{"formula": "Li4Y3LuPt4Ge4", "sg": "P-43m", "xc": "ωB97X", "calculated energy gap [eV]": 4.5}